First-principles data

GW (G0W0 from HSE06) gives Cd2YPO6 (R-3, rhombohedral) a computed band gap of 4.2 eV.

DFT-PBEsol gives ZrCe2CaO6 (R-3, rhombohedral) a density of 5.771 g/cm^3, a mean NN distance of 2.164 Å, a lattice parameter a of 5.933 Å, a unit-cell parameter c of 14.37 Å and a ⟨d⟩ from the Ce site to its 3 NNs of 2.292 Å.

DFT-r2SCAN gives ordered Cs1.5Rb0.5Se (P-4m2, tetragonal) a lowest optical phonon frequency at Γ (imaginary shown as negative) of 39.58 1/cm, an orientation-averaged phonon thermal conductivity at 300 K of 0.898 W m-1 K-1, a κL perpendicular to c at 300 K of 0.923 W m-1 K-1, a c-axis lattice thermal conductivity at 300 K of 0.850 W m-1 K-1 and an orientation-averaged phonon thermal conductivity at 300 K for isotopically pure material of 0.899 W m-1 K-1.

DFT-PBEsol gives SnSi9 (I-4) a K0 of 86 GPa.

GW (G0W0 from HSE06) predicts that Au2BrI (P-421m) (-0.5% uniaxial strain along [110]) has a computed band gap of 2.5 eV.

DFT-PBEsol gives Sc3Ca (P-6m2, hexagonal) a density of states within about 0.2 eV of the Fermi energy of 1.796 states/eV per atom, a Fermi velocity averaged over the Fermi surface of 1.290 10⁵ m/s, a GH of 20.68 GPa, a Young's modulus (Voigt–Reuss–Hill average) of 53.11 GPa, a stiffness matrix element C11 of 78.59 GPa and a stiffness matrix element C12 of 31.36 GPa.

DFT-PBEsol gives CuLaSi2 (R-3m, rhombohedral) a Debye temperature from elastic wave velocities of 345.5 K.

DFT (LDA) gives SnAgZr (F-43m, cubic) a density of states within about 0.2 eV of the Fermi energy of 0.657 states/eV per atom and a Fermi velocity averaged over the Fermi surface of 4.358 10⁵ m/s.

DFT-PBEsol gives hexagonal zinc monosulfide (-1.5% uniaxial deformation along [1-100]) a computed minimum direct energy gap of 2.118 eV. Experimentally, unstrained ZnS (2H, P63mc) has a band gap of 3.91 eV (2 K, gap at Gamma).

DFT (LDA) predicts that Mo5TiGe2 (P-4m2, tetragonal) has a density of states within about 0.2 eV of the Fermi energy of 0.454 states/eV per atom.

DFT-HSE06 predicts that In2BAl2Sb5 (Imm2, orthorhombic) has a computed band gap of 0.6 eV.

DFT-r2SCAN predicts that AuCa2P (R3m, rhombohedral) has a density of 4.724 g/cm^3, a mean NN distance of 2.917 Å, a lattice parameter a of 4.217 Å, a unit-cell parameter c of 21.10 Å and a ⟨d⟩ from the Ca site to its 6 NNs of 3.014 Å.

DFT-r2SCAN gives Al3B2P3N2 (R3m) a volume of 13 Å^3/atom.

MACE-MPA-0 (machine-learned potential) gives gadolinium indate (R-3c, rhombohedral) an E_form of -2.5 eV/atom.

PBEsol+DMFT predicts that PbMn4Sr2Ge3 (Amm2, orthorhombic) has a long-time d-shell moment in the paramagnet (maximum over sites) of 2.600 Bohr magnetons and a maximum equal-time d-shell moment of 3.034 Bohr magnetons.

PBEsol+D3(BJ) predicts that mercury(II) telluride (F-43m, cubic) has a computed band gap of 0.0 eV. In experiments on it, the band gap is 0.0 eV (300 K).